{"formula": "monoclinic Sn3Pb3SeS5", "sg": "Cm, monoclinic", "case": "biaxially strained by -0.75% in the (100) plane", "xc": "DFT-HSE06", "remark": "without LO-TO splitting", "highest optical phonon frequency at Γ [cm-1]": 240}
{"formula": "D019 Co3W", "case": "biaxially strained by -3% in the (10-10) plane", "xc": "EAM (force field)", "remark": "without LO-TO splitting", "highest optical phonon frequency at Γ [cm-1]": 318}
{"formula": "cubic tungsten selenide WSe3", "sg": "Pm-3m, cubic", "xc": "vdW-DF-cx", "remark": "without LO-TO splitting", "highest optical phonon frequency at Γ [cm-1]": 238}
{"formula": "CaBi2SnO6", "sg": "R3", "case": "-0.5% uniaxial strain along [11-20]", "xc": "DFT-r2SCAN", "remark": "without LO-TO splitting", "highest optical phonon frequency at Γ [cm-1]": 622}